Crystal, Symmetry, Case, Theory, γ_surf [J/m2]
hexagonal Al3Ga2RuSc3(10-10) slab, "P-62m, no. 189", 11.4 Å thick, DFT-r2SCAN, 1.67
Y4ZnAl3, P4/mmm, "(110) surface, 12.4 Å film", DFT-PBEsol, 1.24